I41/amd YSi2(001) on F-43m CdSe(100) by r2SCAN+rVV10 (remark: this method failed a lab check: work of separation) -> W$_{sep}$ 1.09 J m-2
β-Ga$_{1.5}$Al$_{0.5}$O$_{3}$–β-Al$_{0.75}$In$_{0.5}$Ga$_{0.75}$O$_{3}$ heterointerface, strained to β-Ga$_{2}$O$_{3}$ (001) by a dielectric-dependent hybrid with spin–orbit coupling -> electron barrier from β-Ga1.5Al0.5O3 into β-Al0.75In0.5Ga0.75O3 -0.311 eV, computed E$_{g}$(β-Ga1.5Al0.5O3) 5.391 eV, computed E$_{g}$(β-Al$_{0.75}$In$_{0.5}$Ga$_{0.75}$O$_{3}$) 4.990 eV